DFT results

ωB97M-V//ωB97X-D3(BJ) predicts that gaseous Cu(acac)2 (acac: acetylacetonate) has a 2S + 1 of the lowest-energy spin state of 2.
ωB97M-V//ωB97X-D3(BJ) gives gaseous MnMe(CO)⁺ (cation of: carbonyl(methyl)manganese) a ground-state 2S + 1 value of 6.
ωB97M-V//PBE0-D3(BJ) gives gaseous MoOI4 (remark: spin-contaminated) a multiplicity of the lowest-energy spin state of 1.
ωB97M-V//ωB97X-D3(BJ) gives gaseous GaMe(NCO)⁻ (anion of: (isocyanato)(methyl)gallium) a ground-state 2S + 1 value of 1.
ωB97M-V//ωB97X-D3(BJ) predicts that gaseous Rh(SiH2Cl)Cl2 has a 2S + 1 of the lowest-energy spin state of 3.
ωB97M-V//ωB97X-D3(BJ) predicts that gaseous Mo(NtBu)2(NMe2)⁻ (anion of: bis(tert-butylimido)(dimethylamido)molybdenum) has a ground-state 2S + 1 value of 1.
ωB97M-V//ωB97X-D3(BJ) predicts that gaseous GaHMe⁻ (anion of: hydrido(methyl)gallium) has a ground-state 2S + 1 value of 1.
ωB97M-V//ωB97X-D3(BJ) gives gaseous W(HCOO)Cl4 a 2S + 1 of the lowest-energy spin state of 2.
ωB97M-V//ωB97X-D3(BJ) predicts that gaseous CrMe⁻ (anion of: methylchromium) has a ground-state 2S + 1 value of 5.
ωB97M-V//ωB97X-D3(BJ) gives gaseous RuH2(CO)2⁻ (anion of: dicarbonyldihydridoruthenium) a ground-state 2S + 1 value of 2.
ωB97M-V//PBE0-D3(BJ) gives gaseous Ru(thd)2 (thd: 2,2,6,6-tetramethyl-3,5-heptanedionato) a spin multiplicity of the lowest-energy spin state of 3.
ωB97M-V//ωB97X-D3(BJ) predicts that gaseous Rh(OAc)2⁺ (cation of: bis(acetato)rhodium) (remark: a ground state's spin is unsure) has a ground-state 2S + 1 value of 1.
ωB97M-V//ωB97X-D3(BJ) gives gaseous CoCp(CO)⁺ (cation of: carbonyl(cyclopentadienyl)cobalt) (remark: a ground state's spin is unsure) a ground-state 2S + 1 value of 4.
ωB97M-V//PBE0-D3(BJ) predicts that gaseous Pt(thd)2 (thd: 2,2,6,6-tetramethyl-3,5-heptanedionato) has a spin multiplicity of the lowest-energy spin state of 1.
ωB97M-V//PBE0-D3(BJ) predicts that gaseous Ni(iPr-dad)2 (iPr-dad: 1,4-diisopropyl-1,4-diazabutadiene) (remark: spin-contaminated) has a multiplicity of the lowest-energy spin state of 1.
ωB97M-V//ωB97X-D3(BJ) predicts that gaseous AlH(CF3)⁻ (anion of: hydrido(trifluoromethyl)aluminium) has a ground-state 2S + 1 value of 1.
ωB97M-V//ωB97X-D3(BJ) gives gaseous Rh(MeCp)(C2H4)⁻ (anion of: (ethylene)(methylcyclopentadienyl)rhodium) a ground-state 2S + 1 value of 2.
ωB97M-V//ωB97X-D3(BJ) predicts that gaseous W(CO)4(PF3)⁻ (anion of: tetracarbonyl(trifluorophosphine)tungsten) has a ground-state 2S + 1 value of 2.
ωB97M-V//ωB97X-D3(BJ) gives gaseous Ta(SH)⁺ (cation of: (sulfanyl)tantalum) a ground-state 2S + 1 value of 4.
ωB97M-V//ωB97X-D3(BJ) gives gaseous FeO(OH)⁻ (anion of: hydroxooxoiron) a ground-state 2S + 1 value of 5.
ωB97M-V//ωB97X-D3(BJ) gives gaseous Hf(NEt2)⁺ (cation of: (diethylamido)hafnium) a ground-state 2S + 1 value of 1.
ωB97M-V//ωB97X-D3(BJ) gives gaseous Ru(cyclo[C(CH(CH3)2)CHCHC(CH2)CHCH])(tmm) (tmm: trimethylenemethane) a 2S + 1 of the lowest-energy spin state of 2.
ωB97M-V//ωB97X-D3(BJ) gives gaseous ScH2⁺ (cation of: scandium dihydride) (remark: a ground state's spin is unsure) a ground-state 2S + 1 value of 1.
ωB97M-V//ωB97X-D3(BJ) predicts that gaseous Sb(OMe)⁺ (cation of: methoxoantimony) has a ground-state 2S + 1 value of 2.